Relaxed structures from a DFT study of the recoil ejection of Cl from the surface of initially bare Ge(100), with buckled dimers (p(2×2)), then modified (added HCl: 3.1 per nm²)

They can include metastable forms, forms that only their symmetry keeps from distorting, and reference structures, such as a clean host or a free molecule. Many lattices were held, and may come from another functional. Learned potentials proposed many of the starting structures, and made any amorphous part.

A slab (4 Cl, 56 Ge and 20 H atoms), relaxed in r2SCAN with the first 32 atoms held:
80
Lattice="11.3135 0 0 0 11.3135 0 0 0 25.2" pbc="T T F"
H 3.683 0.842 2.007
H 9.322 0.855 2
H 4.815 1.974 2.007
H 10.459 1.992 2
H 0.855 3.665 2
H 6.498 3.683 2.007
H 1.992 4.802 2
H 7.63 4.815 2.007
H 3.665 6.511 2
H 9.34 6.498 2.007
H 4.802 7.649 2
H 10.472 7.63 2.007
H 0.842 9.34 2.007
H 6.511 9.322 2
H 1.974 10.472 2.007
H 7.649 10.459 2
Ge 2.828 0 2.938
Ge 8.485 0 2.938
Ge 0 2.828 2.938
Ge 5.657 2.828 2.938
Ge 2.828 5.657 2.938
Ge 8.485 5.657 2.938
Ge 0 8.485 2.938
Ge 5.657 8.485 2.938
Ge 1.414 1.414 4.353
Ge 7.071 1.414 4.353
Ge 4.243 4.243 4.353
Ge 9.899 4.243 4.353
Ge 1.414 7.071 4.353
Ge 7.071 7.071 4.353
Ge 4.243 9.899 4.353
Ge 9.899 9.899 4.353
Ge 11.293 0.021 5.762
Ge 8.506 2.807 5.76
Ge 2.805 2.851 5.761
Ge 0.02 5.637 5.762
Ge 5.636 5.678 5.762
Ge 2.85 8.464 5.76
Ge 8.462 8.508 5.761
Ge 5.677 11.293 5.762
Ge 4.241 1.416 7.092
Ge 7.072 4.242 7.092
Ge 9.898 7.073 7.092
Ge 1.416 9.899 7.092
Ge 9.899 1.416 7.256
Ge 1.414 4.242 7.256
Ge 4.242 7.072 7.256
Ge 7.071 9.899 7.256
Ge 2.829 0.001 8.464
Ge 5.657 2.829 8.464
Ge 8.485 5.657 8.464
Ge 0.001 8.486 8.464
Ge 8.485 0 8.719
Ge 0 2.829 8.72
Ge 2.829 5.657 8.719
Ge 5.656 8.486 8.72
Ge 1.477 1.326 10.024
Ge 6.983 1.476 10.024
Ge 4.332 4.181 10.024
Ge 9.837 4.332 10.025
Ge 7.133 6.983 10.024
Ge 1.326 7.133 10.024
Ge 9.989 9.838 10.024
Ge 4.18 9.989 10.024
Ge 5.145 0.512 11.32
Ge 3.373 2.285 11.254
Ge 7.942 3.372 11.254
Ge 6.169 5.145 11.32
Ge 10.802 6.169 11.321
Ge 9.029 7.942 11.254
Ge 2.285 9.029 11.254
Ge 0.512 10.802 11.32
H 5.508 0.151 12.772
H 5.807 5.508 12.771
H 11.164 5.808 12.772
H 0.15 11.164 12.771
Cl 8.509 2.803 13.286
Cl 2.805 2.856 13.286
Cl 2.855 8.461 13.286
Cl 8.461 8.514 13.285
